compound	symmetry	case	method	remark	result
V2FePt6	P-62m	-	r2SCAN	not the ground state	formation enthalpy -0.4 eV per atom
ordered Cu2ZnSnTe0.5S2.5Se	P1	two solute atoms far from each other	mBEEF	-	calculated energy gap between occupied and unoccupied states 0.442 eV
MoCuAl4(101)	P4/mmm	slab thickness = 6.7 Å	r2SCAN+SOC	doubtful: the cells may differ in a second way, such as a distortion that only some of them made, so their differences needn't come from the stated change	work function 4.3 eV
ScTiNi	Pnma	(001) surface, 7.3 Å film	r2SCAN+rVV10	-	surface formation energy 2.1 J/m²
La4YSn3	I4/mcm	-	PET-OMAD-S (machine-learned potential)	-	cell volume per atom 30 Å³ per atom
ordered In0.25Ga0.25Al0.5N(010)	C2/m	slab thickness = 7.5 Å	r2SCAN+D4	-	surface formation energy 2.7 J/m²
Mg2CoWO6	R3	Ni substituting for Mg (site 1 of 2), 1/8 substitution	MS-PBEl	-	net magnetic moment of the simulation cell (spin only) 14 Bohr magnetons; largest local spin magnetic moment μ_spin 2.647 Bohr magnetons
ScCu4P2	-	film with its surfaces parallel to the (11-20) planes, thickness: approx. 8 Å, indexing: ordered cell, substitution: Co for outermost Cu	LDA	-	calculated VBM–CBM gap 0.0 eV
HfS3	P21/m	Ru substituting for S (site 2 of 3), dopant: Ru, 16.7%	vdW-DF2	doubtful: the moment doesn't fit the electron count, so bands are partly filled on this k-mesh	net magnetic moment of the simulation cell (spin only) 0.932 Bohr magnetons; largest local spin magnetic moment μ_spin 0.722 Bohr magnetons
ordered CuGa0.5Al0.5O2	Imm2	Hg substituting for Cu (site 2 of 3), 1/8 substitution	BLYP	doubtful: it includes the strain energy of another functional's geometry	substitution energy E_sub 1.3 eV
pyrite-type PdN2	Pa-3	Lu substituting for Pd, 1 in 8	r2SCAN	-	calculated energy gap between occupied and unoccupied states 0.000 eV
Zn3Al(110)	P4/mmm	slab thickness = 11.8 Å	mBEEF	-	calculated VBM–CBM gap 0.0 eV
Li2CaBr4(110)	C2/m	slab thickness = 12.1 Å	HSE06	-	E_vac − E_VBM 7.8 eV
Mg3La4Co2	P2/m	-	PBEsol	-	formation enthalpy -0.1 eV per atom
HfSeHBr	R3m	sheet, 1 layer	r2SCAN+SOC	doubtful	E_vac − E_CBM 3.9 eV
ZnN6	C2	-	HISS	-	calculated width of the largest electronic gap close to EF 5.884 eV; calculated energy gap between occupied and unoccupied states 5.884 eV
Ti2Si5C7	R3m	P substituting for Si (site 2 of 5), dopant: P, 20%	SCAN	doubtful: the moment doesn't fit the electron count, so bands are partly filled on this k-mesh	net magnetic moment of the simulation cell (spin only) 0.825 Bohr magnetons; largest local spin magnetic moment μ_spin 0.474 Bohr magnetons
Pt5AuZn2	Pbam	neutral Zn-on-Pt antisite (site 3 of 3), 32-atom cell	r2SCAN	-	electronic DOS in a window of about ±0.4 eV centered on the Fermi energy 0.653 states/eV per atom
quadruple perovskite CaCu3Mn4O12	Im-3	-	HSE06	doubtful	calculated width of the largest electronic gap close to EF 1.213 eV; calculated energy gap between occupied and unoccupied states 1.213 eV; largest local spin magnetic moment μ_spin 2.919 Bohr magnetons
Hf4AlC2Se	P-6m2	-	PBEsol	-	single-crystal elastic constant C33 287.5 GPa; single-crystal elastic constant C44 127.1 GPa; Poisson's ratio νH in the Hill approximation 0.196; polycrystalline P-wave velocity 5.331 km s⁻¹; isotropic aggregate VS 3.280 km s⁻¹; Debye temperature from elastic wave velocities 428.7 K
Sr2Pt3Zn4In	C222	-	LDA	-	electronic DOS in a window of about ±0.4 eV centered on the Fermi energy 0.392 states/eV per atom
YWB4(010)	Pbam	slab thickness = 17.4 Å	HSE06	-	calculated VBM–CBM gap 0.0 eV
Pt2Ni3Al5	P2/m	(110) surface, 8.2 Å film	PBEsol	-	work function 4.6 eV
GeSi4C2	Cm	Al substituting for Si (site 5 of 8), 1 in 24	r2SCAN	-	substitution energy E_sub 0.8 eV